Simulation summary

crystal & space group & system & theory & result & lab value \\
\hline
trigonal intermetallic NbRu$_2$Co$_3$ & P3m1 & - & DFT (PBEsol) & density ρ 10.40 g/cm^3; average nearest-neighbor distance 2.499 Å; unit-cell edge length a 2.650 Å; lattice constant c 12.40 Å; mean Nb-site bond distance (CN = 12) 2.701 Å & - \\
monoclinic ordered Ga$_2$S$_{1.5}$Se$_{1.5}$ & P2/m & - & PBE+D3(BJ) & density ρ 4.964 g/cm^3; average nearest-neighbor distance 2.451 Å; unit-cell edge length a 6.284 Å; unit cell dimension b 3.620 Å; lattice constant c 8.999 Å; conventional unit-cell parameter β 90.29 ° & - \\
tetragonal PbSi$_4$Ge$_5$ & I-4m2 & - & DFT (PBE) & density ρ 4.749 g/cm^3; average nearest-neighbor distance 2.469 Å; unit-cell edge length a 4.054 Å; lattice constant c 29.05 Å; mean Pb-site bond distance (CN = 4) 2.691 Å & - \\
B20 NiSi & - & -1.2% uniaxial strain along [001] & DFT (PBEsol) & density ρ 6.470 g/cm^3; average nearest-neighbor distance 2.341 Å; shortest bond length from Ni to its first coordination sphere 2.341 Å; longest Ni bond length in the first coordination shell 2.425 Å; mean transverse normal strain 0.504 % & unstrained NiSi (Pnma): density 5.927 g/cm³ (X-ray) \\
triclinic ordered NbAs$_{0.75}$P$_{0.25}$ & P1 & P1 order with 44% unlike pairs & r2SCAN meta-GGA & density ρ 7.582 g/cm^3; average nearest-neighbor distance 2.579 Å; unit-cell edge length a 6.328 Å; unit cell dimension b 6.858 Å; lattice constant c 7.666 Å & - \\
monoclinic Hf$_3$GeO$_8$ & Cm & - & DFT (PBEsol) & density ρ 7.836 g/cm^3; average nearest-neighbor distance 1.971 Å; unit-cell edge length a 10.99 Å; unit cell dimension b 3.916 Å; lattice constant c 7.759 Å; conventional unit-cell parameter β 110.8 ° & - \\
tetragonal intermetallic Ru$_2$CoNi & P4/mmm & - & DFT (PBE) & density ρ 10.60 g/cm^3; average nearest-neighbor distance 2.533 Å; unit-cell edge length a 3.020 Å; mean Ru-site bond distance (CN = 14) 2.706 Å & - \\
trigonal Sn$_3$Pb$_3$C$_4$Ge$_2$ & P3m1 & - & rev-vdW-DF2 & density ρ 7.457 g/cm^3; average nearest-neighbor distance 2.308 Å; unit-cell edge length a 3.895 Å; lattice constant c 19.85 Å; mean first-shell distance ⟨R⟩ for the Pb site 2.361 Å & - \\
SnCSi2O8 & Pm & - & DFT (PBEsol) & density ρ 4.057 g/cm^3; average nearest-neighbor distance 1.618 Å; unit-cell edge length a 4.330 Å; unit cell dimension b 2.907 Å; lattice constant c 10.24 Å; conventional unit-cell parameter β 91.29 ° & - \\
BiTaO4 & Cmmm & - & DFT (PBEsol) & density ρ 8.924 g/cm^3; average nearest-neighbor distance 2.037 Å; unit-cell edge length a 7.194 Å; unit cell dimension b 7.303 Å; lattice constant c 3.216 Å; mean Ta-site bond distance (CN = 6) 2.011 Å & BiTaO4 (phase not stated): density 9.149 g/cm³ (from XRD lattice parameters) \\
Ba3SnI8 & P3m1 & - & rev-vdW-DF2 & density ρ 4.447 g/cm^3; average nearest-neighbor distance 3.386 Å; unit-cell edge length a 4.946 Å; lattice constant c 27.26 Å; mean Ba-site bond distance (CN = 6) 3.422 Å & - \\
PbSi6C5Ge2 & R3m & - & DFT (PBEsol) & density ρ 4.819 g/cm^3; average nearest-neighbor distance 2.026 Å; unit-cell edge length a 3.216 Å; lattice constant c 67.06 Å; mean Pb-site bond distance (CN = 4) 2.171 Å & - \\
tetragonal BeZnS$_2$ (beryllium zinc sulfide) & I-42d & - & DFT (PBE) & density ρ 3.362 g/cm^3; average nearest-neighbor distance 2.182 Å; unit-cell edge length a 5.185 Å; lattice constant c 10.18 Å; mean S-site bond distance (CN = 2) 2.127 Å & - \\
cubic Na$_2$PdF$_6$ (sodium palladium fluoride) & Fm-3m & - & DFT (PBEsol) & density ρ 3.664 g/cm^3; average nearest-neighbor distance 2.106 Å; unit-cell edge length a 7.846 Å; mean Na-site bond distance (CN = 12) 2.774 Å & - \\
Cu3FeSi4 & R3 & - & DFT (PBE) & density ρ 5.970 g/cm^3; average nearest-neighbor distance 2.419 Å; unit-cell edge length a 6.755 Å; lattice constant c 7.577 Å; mean Cu-site bond distance (CN = 13) 2.678 Å & - \\
trigonal ordered Ga$_{0.5}$Al$_{0.5}$N & P3m1 & - & DFT (PBE) & density ρ 4.614 g/cm^3; average nearest-neighbor distance 1.923 Å; unit-cell edge length a 3.174 Å; lattice constant c 5.146 Å; smallest separation between any gallium atom and another atom 1.952 Å & - \\